BaGeMg2Pt in I4mm
functional: r2SCAN
mean atoms-in-molecules (AIM) basin volume for Ba: 26.7 Å³
mean atoms-in-molecules (AIM) basin volume for Mg: 7.4 Å³
mean atoms-in-molecules (AIM) basin volume for Pt: 40.0 Å³
mean atoms-in-molecules (AIM) basin volume for Ge: 37.1 Å³

BaCu2P2S6 in P-1
functional: r2SCAN
mean atoms-in-molecules (AIM) basin volume for Ba: 29.0 Å³
mean atoms-in-molecules (AIM) basin volume for Cu: 14.3 Å³
mean atoms-in-molecules (AIM) basin volume for P: 11.6 Å³
mean atoms-in-molecules (AIM) basin volume for S: 28.4 Å³

Cl8Co2Rb3 in R-3m
functional: r2SCAN+U+rVV10
mean atoms-in-molecules (AIM) basin volume for Rb: 28.3 Å³
mean atoms-in-molecules (AIM) basin volume for Co: 11.8 Å³
mean atoms-in-molecules (AIM) basin volume for Cl: 33.6 Å³

MoFePt4 in C2/m
functional: r2SCAN
mean atoms-in-molecules (AIM) basin volume for Mo: 12.6 Å³
mean atoms-in-molecules (AIM) basin volume for Fe: 9.9 Å³
mean atoms-in-molecules (AIM) basin volume for Pt: 16.6 Å³

Cs2KTlAs2 in Ibam
functional: r2SCAN+rVV10
mean atoms-in-molecules (AIM) basin volume for Cs: 42.4 Å³
mean atoms-in-molecules (AIM) basin volume for K: 21.5 Å³
mean atoms-in-molecules (AIM) basin volume for Tl: 26.6 Å³
mean atoms-in-molecules (AIM) basin volume for As: 43.1 Å³

KSnCl3 in R3c
functional: r2SCAN+rVV10
mean atoms-in-molecules (AIM) basin volume for K: 22.7 Å³
mean atoms-in-molecules (AIM) basin volume for Sn: 26.2 Å³
mean atoms-in-molecules (AIM) basin volume for Cl: 34.2 Å³

Pt9Al2Sn in P4/mmm
functional: r2SCAN
mean atoms-in-molecules (AIM) basin volume for Pt: 17.7 Å³
mean atoms-in-molecules (AIM) basin volume for Al: 5.2 Å³
mean atoms-in-molecules (AIM) basin volume for Sn: 13.5 Å³

B2Co5SiTi2 in P4/mbm
functional: r2SCAN
mean atoms-in-molecules (AIM) basin volume for Ti: 9.0 Å³
mean atoms-in-molecules (AIM) basin volume for Co: 11.4 Å³
mean atoms-in-molecules (AIM) basin volume for Si: 11.6 Å³
mean atoms-in-molecules (AIM) basin volume for B: 7.8 Å³

C6H16F6N2OTi in P-1
functional: r2SCAN+rVV10
mean atoms-in-molecules (AIM) basin volume for N: 8.7 Å³
mean atoms-in-molecules (AIM) basin volume for H: 4.5 Å³
mean atoms-in-molecules (AIM) basin volume for Ti: 6.4 Å³
mean atoms-in-molecules (AIM) basin volume for C: 7.8 Å³
mean atoms-in-molecules (AIM) basin volume for O: 18.9 Å³
mean atoms-in-molecules (AIM) basin volume for F: 15.3 Å³

Al3AuSc4 in P4/mmm
functional: r2SCAN
mean atoms-in-molecules (AIM) basin volume for Sc: 12.2 Å³
mean atoms-in-molecules (AIM) basin volume for Au: 28.5 Å³
mean atoms-in-molecules (AIM) basin volume for Al: 25.8 Å³

InKS2 in C2/c
functional: r2SCAN+rVV10
mean atoms-in-molecules (AIM) basin volume for K: 21.7 Å³
mean atoms-in-molecules (AIM) basin volume for In: 18.7 Å³
mean atoms-in-molecules (AIM) basin volume for S: 35.3 Å³

CHfInV in P-6m2
functional: r2SCAN
mean atoms-in-molecules (AIM) basin volume for Hf: 13.8 Å³
mean atoms-in-molecules (AIM) basin volume for V: 10.7 Å³
mean atoms-in-molecules (AIM) basin volume for In: 24.8 Å³
mean atoms-in-molecules (AIM) basin volume for C: 12.8 Å³

As2La4SeSn in P2/m
functional: r2SCAN+rVV10
mean atoms-in-molecules (AIM) basin volume for La: 23.8 Å³
mean atoms-in-molecules (AIM) basin volume for Sn: 42.2 Å³
mean atoms-in-molecules (AIM) basin volume for As: 36.0 Å³
mean atoms-in-molecules (AIM) basin volume for Se: 35.5 Å³

MnAuAl2 in P4/mmm
functional: r2SCAN
mean atoms-in-molecules (AIM) basin volume for Mn: 13.7 Å³
mean atoms-in-molecules (AIM) basin volume for Au: 26.6 Å³
mean atoms-in-molecules (AIM) basin volume for Al: 9.7 Å³

Ag6MgSn2 in P42/mnm
functional: r2SCAN
mean atoms-in-molecules (AIM) basin volume for Mg: 6.4 Å³
mean atoms-in-molecules (AIM) basin volume for Ag: 19.5 Å³
mean atoms-in-molecules (AIM) basin volume for Sn: 23.4 Å³

AlCaZn6 in P4/mmm
functional: r2SCAN
mean atoms-in-molecules (AIM) basin volume for Ca: 14.6 Å³
mean atoms-in-molecules (AIM) basin volume for Zn: 19.6 Å³
mean atoms-in-molecules (AIM) basin volume for Al: 12.4 Å³